Calculated properties

When the reaction Si-O + H2S → Si-SH + H-O of one molecule with one Si-O bond in amorphous phosphosilicate with a 1:8 phosphorus-to-silicon atom ratio (represented by Si32P4O74) (reaction at the bond whose TS lies lowest of those examined) is calculated with rev-vdW-DF2 on r2SCAN+rVV10 geometries (remark: barely checked against measurements; the glass is a bond-switching model; probably about 0.2 eV too low, to judge by coupled cluster on molecules), the transition-state energy above the molecule's lowest state beside the bond is 1.26 eV.
When the reaction O-H* + SiH3(NiPr2) → O-SiH3* + HNiPr2 (first ligand exchange) on TiN(111) where the next N layer is entirely O, one in three of which bears H (0.93 nm² slab cell) is calculated with r2SCAN+rVV10 (remark: this method missed its lab check on barriers), the forward reaction barrier from the adsorbed state is 0.37 eV, the TS energy vs. separated reactants is -0.59 eV, the reverse barrier height with respect to an intermediate is 0.68 eV and the ΔE‡_overall, largest rise from any state to a subsequent one, desorption step included is 0.59 eV.
When the reaction GeH3SiH3(g) + H* → GeH3* + SiH4(g) (exchange with a surface group; the molecule's Ge atom gives one of its own H atoms to the leaving group, and takes the surface's) at a surface Ge atom on H-terminated Ge(111) (1.25 nm² slab cell) is calculated with ωB97M-V//r2SCAN+rVV10 with a CCSD(T) cluster correction (remark: not checked against measurements), the forward reaction barrier from the adsorbed state is 1.60 eV, the TS energy vs. separated reactants is 1.31 eV, the backward barrier from the adsorbed products is 1.98 eV and the ΔE‡_overall, largest rise from any state to a subsequent one, desorption step included is 1.60 eV.
We ran RPBE//r2SCAN+rVV10 on the etch step (*O)2SiF2 + H2O(g) + H2O(g) → (*O)SiF2(OH) + *OH + H2O(g) (H2O breaking the Si-O back bond, with a second H2O as the proton's relay; once the site has reacted with 1 HF) on OH-functionalized amorphous SiO2 at 4.1 OH/nm² (Si site with initial bond lengths Si-F 1.57, 1.58 Å and Si-O 1.60, 1.61 Å, breaking the 1.61 Å bond, 1.45 nm² cell) (remark: r2SCAN+rVV10 missed its lab check on barriers; a higher saddle may lie on the way; one patch of a glass that a learned potential made; one site of one small amorphous model; the surface is metastable, as it has a lower form) and found that its ΔE‡ relative to the adsorbed reactants is 1.15 eV and its ΔE_overall (maximum of later-state minus earlier-state energy, incl. desorption) is 1.15 eV.
We ran r2SCAN+rVV10 on the reaction I* + H* → HI(g) (recombinative desorption) at two top atoms that face each other across a trough (Ge-I and Sn-H) on otherwise H-covered Ge(110) (1.36 nm² cell) (remark: this method missed its lab check on barriers; no saddle was found) and found that its reaction barrier is 2.32 eV.
We ran r2SCAN on r2SCAN+rVV10 geometries on the reaction La-O + H2 → La-H + H-O of one molecule with one La-O bond in glassy La2Si2O7 (reaction at the bond whose TS lies lowest of those examined) (remark: barely checked against measurements; a learned potential made the glass; probably about 0.2 eV too low, to judge by coupled cluster on molecules; the search is unsure in glasses with a metal; the attacked bond doesn't fully break; includes the molecule's move from another atom, where it may react more easily) and found that its transition-state energy above the molecule's lowest state beside the bond is 0.34 eV.
We ran RPBE//r2SCAN+rVV10 on the ligand transfer F* + NbCl5 → Cl* + NbFCl4, which hands Cl to a top Zr atom (originally bonded to 5 F and 3 O) on F-terminated m-ZrO2(-111) (18.0 F nm⁻²) (lateral cell area of 1.33 nm²) (remark: r2SCAN+rVV10 missed its lab check on barriers; a higher saddle may lie on the way; the starting site has a lower form; the surface is metastable, as it has a lower form) and found that its intrinsic barrier from the adsorbed state is 0.80 eV, its E_TS relative to the separated reactants is 1.27 eV and its backward barrier from the adsorbed product state is 0.04 eV.
When the reaction Ta-O + CH3OH → Ta-OCH3 + H-O of one molecule with one Ta-O bond in glassy Ta2O5 (reaction at the bond whose TS lies lowest of those examined) is calculated with PBE0-D3(BJ) on r2SCAN+rVV10 geometries (remark: barely checked against measurements; a learned potential made the glass; probably about 0.2 eV too low, to judge by coupled cluster on molecules; the search is unsure in glasses with a metal; the attacked bond doesn't fully break), the transition-state energy above the molecule's lowest state beside the bond is 0.36 eV.